{"formula": "Sr2MgTeO6", "sg": "C2/m", "xc": "LDA", "ΔE_f [eV/atom]": -2.74}
{"formula": "FeAlH6", "sg": "R-3", "xc": "r2SCAN", "ΔE_f [eV/atom]": 0.17}
{"formula": "MnNi5", "sg": "Cmmm", "xc": "HSE06", "ΔE_f [eV/atom]": -0.20}
{"formula": "ZrAuCu4", "sg": "P6/mmm", "xc": "r2SCAN", "ΔE_f [eV/atom]": -0.10}
{"formula": "Sc6SbAs3Se2", "sg": "C2", "xc": "r²SCAN+SOC", "ΔE_f [eV/atom]": -1.64}
{"formula": "CdHg3Tl4Cl4", "sg": "I-42m", "xc": "vdW-DF3-opt1", "remark": "doubtful: it includes the strain energy of another functional's geometry", "ΔE_f [eV/atom]": -0.68}
{"formula": "Rb2AsCl5", "sg": "I4mm", "xc": "vdW-DF-cx", "ΔE_f [eV/atom]": -1.51}
{"formula": "VNb2TaC4", "sg": "Pmm2", "xc": "r2SCAN", "ΔE_f [eV/atom]": -0.64}